Calculated properties

[r²SCAN] CdI2-type stannic selenide (remark: doubtful: it includes the strain energy of another functional's geometry): ΔE_f = -0.4 eV/atom [experimental value: formation enthalpy -124.7 kJ/mol, or -0.4308 eV/atom (298 K)]
[PBE] TiZrSr2O6 [Amm2, no. 38] (remark: doubtful: it includes the strain energy of another functional's geometry): ΔE_f = -3.2 eV/atom
[SevenNet-l3i5 (machine-learned potential)] HfSc2CaO6 [R32, no. 155]: ΔE_f = -3.3 eV/atom
[PW91] BiSb3Si4O14 [R-3m] (remark: doubtful: it includes the strain energy of another functional's geometry): ΔE_f = -1.8 eV/atom